First-principles data

rev-vdW-DF2 predicts that Ti(CH3)2 adsorbed on Si/Ti-terminated C54-TiSi2(131) (axes a < b < c) has a nearest-neighbour Ti_ads–Si_surf distance of 2.48 Å, a shortest Ti(adsorbate)–Ti(surface) bond length of 2.85 Å, a nearest-neighbour C_ads–Ti_surf distance of 2.30 Å, a longest Ti-C bond length in the adsorbate of 2.20 Å and a longest C-H bond length in the adsorbate of 1.12 Å.